First-principles data

DFT (r2SCAN) predicts that Nb2 O10 Ta1 V1 (Pm, #6) (at 4.5 GPa) has a lattice parameter along the a axis of 3.747 angstrom, a b lattice parameter of 3.657 angstrom, a cell parameter along the c axis of 12.63 angstrom, a theoretical density of 5.582 g/cm³, an average nearest-neighbor distance of 1.859 angstrom and a shortest Ta nearest-neighbour distance of 1.889 angstrom.

DFT (PBEsol) predicts that K3MoF6 (Fm-3m) has a lattice parameter along the a axis of 8.974 angstrom, a theoretical density of 3.007 g/cm³, an average nearest-neighbor distance of 2.306 angstrom, a shortest F nearest-neighbour distance of 2.035 angstrom and a distance from fluorine to the furthest atom in its first coordination sphere of 2.035 angstrom. Experimentally, it has a = 8.784 Å ((NH4)3FeF6 type, single crystal, X-ray diffraction) and a density of 3.23 g/cm³ ((NH4)3FeF6 type).

DFT (PBEsol) gives Ge1 Hf1 O4 (Cmmm, #65) a lattice parameter along the a axis of 6.499 angstrom, a b lattice parameter of 6.627 angstrom, a cell parameter along the c axis of 3.043 angstrom, a theoretical density of 7.984 g/cm³, an average nearest-neighbor distance of 1.937 angstrom and a shortest Ge nearest-neighbour distance of 1.891 angstrom.

DFT (PBEsol) gives O6 Pb1 Sc2 Sr1 (P4/mmm, #123) a lattice parameter along the a axis of 4.085 angstrom, a cell parameter along the c axis of 8.193 angstrom, a theoretical density of 5.837 g/cm³, an average nearest-neighbor distance of 2.208 angstrom, a shortest Pb nearest-neighbour distance of 2.889 angstrom and a distance from lead to the furthest atom in its first coordination sphere of 2.953 angstrom.

DFT (PBEsol) predicts that ordered In<sub>0.5</sub>Ga<sub>0.5</sub>AlSe<sub>3</sub> (Pm, #6) has a lattice parameter along the a axis of 6.133 angstrom, a b lattice parameter of 3.834 angstrom, a cell parameter along the c axis of 10.99 angstrom, a theoretical density of 4.577 g/cm³, an average nearest-neighbor distance of 2.399 angstrom and a ∠(a, c) of the conventional cell of 90.16 degrees.

DFT (PBE) predicts that Al1 As3 Ga1 In1 (P3m1, #156) (uniaxial strain ε = +1.5% along [11-20]) has a lattice parameter along the a axis of 4.162 angstrom, a cell parameter along the c axis of 10.21 angstrom, a theoretical density of 4.686 g/cm³, an average nearest-neighbor distance of 2.515 angstrom, a shortest Al nearest-neighbour distance of 2.470 angstrom and a distance from aluminum to the furthest atom in its first coordination sphere of 2.538 angstrom.

PBE+U gives Cr2 O7 V2 (Ima2, #46) a lattice parameter along the a axis of 6.749 angstrom, a b lattice parameter of 9.860 angstrom and a cell parameter along the c axis of 7.328 angstrom.

DFT (PBE) predicts that a sheet of InSe has a lattice parameter along the a axis of 4.085 angstrom, an average nearest-neighbor distance of 2.682 angstrom and a geometric thickness (center to center of the outermost atoms) of 5.380 angstrom.

DFT (PBE) predicts that Ti3Ta2Nb2N7 (R3m) (at 6 GPa) has a lattice parameter along the a axis of 3.039 angstrom, a cell parameter along the c axis of 53.04 angstrom, a theoretical density of 9.270 g/cm³, an average nearest-neighbor distance of 2.146 angstrom, a shortest Nb nearest-neighbour distance of 2.185 angstrom and a distance from niobium to the furthest atom in its first coordination sphere of 2.225 angstrom.

DFT (PBE) gives ordered Si<sub>0.5</sub>Ge<sub>0.5</sub> (Cm, #8) a lattice parameter along the a axis of 17.26 angstrom, a b lattice parameter of 3.965 angstrom, a cell parameter along the c axis of 7.923 angstrom, a theoretical density of 3.802 g/cm³, an average nearest-neighbor distance of 2.405 angstrom and a ∠(a, c) of the conventional cell of 103.3 degrees.

DFT (PBEsol) gives ordered Hf<sub>0.5</sub>Zr<sub>0.5</sub>TiNbN<sub>3</sub> (P3m1, #156) (biaxial ε<sub>∥</sub> = -1.2%, (0001) plane) a lattice parameter along the a axis of 3.053 angstrom, a cell parameter along the c axis of 30.69 angstrom, a theoretical density of 8.520 g/cm³, an average nearest-neighbor distance of 2.157 angstrom, a shortest Ti nearest-neighbour distance of 2.098 angstrom and a distance from titanium to the furthest atom in its first coordination sphere of 2.158 angstrom.

PBE+D3(BJ) predicts that Bi1 I3 (P-31m, #162) has a lattice parameter along the a axis of 7.511 angstrom, a cell parameter along the c axis of 6.922 angstrom, a theoretical density of 5.792 g/cm³ and an average nearest-neighbor distance of 3.096 angstrom. As measured, it has a = 7.5, c = 6.9 Å (bimolecular hexagonal cell, electron diffraction). As measured, Bi1 I3 (hexagonal layered, R-3) has a density of 5.8 g/cm³.

DFT (PBEsol) predicts that GeSi2N4 (Cc) (-2% biaxial strain in the (001) plane) has a lattice parameter along the a axis of 6.430 angstrom, a b lattice parameter of 9.172 angstrom, a cell parameter along the c axis of 5.715 angstrom, a theoretical density of 4.397 g/cm³, an average nearest-neighbor distance of 1.744 angstrom and a shortest Ge nearest-neighbour distance of 1.816 angstrom.

DFT-LDA predicts that ZrTi3O8 (C2/m) (at 3 GPa) has a lattice parameter along the a axis of 9.139 angstrom, a b lattice parameter of 6.004 angstrom, a cell parameter along the c axis of 4.612 angstrom, a theoretical density of 4.762 g/cm³, an average nearest-neighbor distance of 1.941 angstrom and a shortest O nearest-neighbour distance of 1.916 angstrom.

DFT (PBEsol) gives RuRh (C2/m) a lattice parameter along the a axis of 8.847 angstrom, a b lattice parameter of 2.660 angstrom, a cell parameter along the c axis of 4.629 angstrom, a theoretical density of 12.63 g/cm³, an average nearest-neighbor distance of 2.644 angstrom and a ∠(a, c) of the conventional cell of 99.88 degrees.

rev-vdW-DF2 gives Ge1 Sb2 Te4 (R3m, #160) (biaxial ε<sub>∥</sub> = -1.5%, (0001) plane) a lattice parameter along the a axis of 4.215 angstrom, a cell parameter along the c axis of 41.99 angstrom, a theoretical density of 6.373 g/cm³, an average nearest-neighbor distance of 2.976 angstrom, a shortest Sb nearest-neighbour distance of 2.997 angstrom and a distance from antimony to the furthest atom in its first coordination sphere of 3.194 angstrom. Measurements on unstrained Ge1 Sb2 Te4 (stable, layered, R-3m) find a density of 6.467 g/cm³ (calculated from lattice parameters).